Computed values

Within r²SCAN, Cu₂Sn in Fm3̄m is found to have a lowest optical phonon at the zone centre (negative if imaginary) of 119.2 cm⁻¹.